reaction intermediate of NiCl2 + AlH(CH3)2 → NiHCl + Al(CH3)2Cl (ligand exchange, gas phase), triplet, with both the old and the new bonds | ωB97M-V//ωB97X-D3(BJ) (remark: not checked against measurements) | H_rel (298 K, separated reactants as zero) -162.5 kJ mol⁻¹
gas-phase reaction SiH3OCH3 + H2 → SiH4 + CH3OH | transition-state theory with Eckart tunneling on ωB97M-V//ωB97X-D3(BJ) (remark: this method missed its lab check on rates) | log10 of the ratio of reaction rate to collision rate at 100 °C in the high-pressure limit -32.6 | log10 of the ratio of reaction rate to collision rate at 200 °C in the high-pressure limit -26.5 | log10 of the ratio of reaction rate to collision rate at 300 °C in the high-pressure limit -22.5 | log10 of the ratio of reaction rate to collision rate at 400 °C in the high-pressure limit -19.6